Simulation summary

With DFT-r2SCAN, we obtain for tetragonal Ir2ZnGe in P4/mmm a formation energy of -0.2 eV per atom.
Calculations on tetragonal MgCdSc8Zr2 in I4/mmm with PET-MAD-S 1.6 (machine-learned potential) yield a formation energy of 0.0 eV per atom.
Calculations on SrAu5 in P6/mmm with PET-OMat-S (machine-learned potential) yield a formation energy of -0.5 eV per atom.
Calculations on monoclinic CaGe2AsP in P2/m with rVV10 yield a formation energy of -0.5 eV per atom.
Calculations on rhombohedral Cd2Mg3STe4 in R3m with r²SCAN+rVV10 (remark: doubtful: it includes the strain energy of another functional's geometry) yield a formation energy of -0.9 eV per atom.
Calculations on monoclinic RbPbSbBr4Cl2 in C2 with DFT-PBEsol yield a formation energy of -1.2 eV per atom.
Calculations on tetragonal Sc2HfInC in P4/mmm with DFT-r2SCAN yield a formation energy of -0.8 eV per atom.
With DFT-PBEsol, we obtain for rhombohedral Ga4Al3NAs6 in R3m a formation energy of -0.3 eV per atom.
Calculations on tetragonal MgHg2Zn2Se5 in I-4m2 with PET-OMAD-S (machine-learned potential) yield a formation energy of -0.6 eV per atom.
Calculations on tetragonal HgZnSe2 in I-42d with DFT-r2SCAN yield a formation energy of -0.5 eV per atom.
Calculations on Hg3SSe2 in P3m1 with r²SCAN+D3(BJ)-ATM yield a formation energy of -0.2 eV per atom.
Calculations on Mg4ZnSSeTe3 in Cm with MACE-MPA-0 (machine-learned potential) yield a formation energy of -0.9 eV per atom.
With DFT (LDA), we obtain for orthorhombic Mo2CSi in Imm2 a formation energy of 0.0 eV per atom.
With DFT-HSE06, we obtain for HfSi in Cmcm (remark: doubtful: it includes the strain energy of another functional's geometry) a formation energy of -0.9 eV per atom. In the lab, HfSi (Pnma) shows a formation enthalpy of -34 kcal/mol (298 K, listed as formation energy).
With r²SCAN+D3(BJ), we obtain for KCaClBr2 in Cmcm a formation energy of -2.5 eV per atom.
Calculations on monoclinic TaNb3N4O4 in Cm with DFT-HSE06 yield a formation energy of -1.8 eV per atom.